Simulation summary

[ωB97M-V//PBE0-D3(BJ)] gas-phase reaction Mn(OAc)2 → Mn(OAc) + OAc (remark: not checked against measurements; the functionals disagree widely): BDE at 298 K = 483.3 kJ mol⁻¹, G(products) − G(reactants) at 298 K and 1 bar = 426 kJ mol⁻¹, G(products) − G(reactants) at 500 K and 1 bar = 385 kJ mol⁻¹, G(products) − G(reactants) at 700 K and 1 bar = 344 kJ mol⁻¹
[PBE0-D3(BJ)] gas-phase reaction ZnMe(CH2SiMe3) → ZnMe + CH2SiMe3 (remark: the same calculation in ωB97M-V missed its lab check): BDE at 298 K = 299.8 kJ mol⁻¹, ΔS(298 K, 1 bar) for the reaction = 170 J/(mol K)